crystal; system; theory; remark; quadrupole coupling eQVzz/h of ⁹³Nb [MHz]
monoclinic HfO2; N replacing O next to Nb replacing Hf, charge -1, spin 1/2, on the O site with 4 Hf at a mean 2.20 Å, about C1 symmetry, nucleus: Nb with 6 O at 2.05 to 2.26 Å and 1 N at 2.12 Å, part of the defect and with the most spin; r²SCAN on HSE06 geometries; not checked against measurements; -115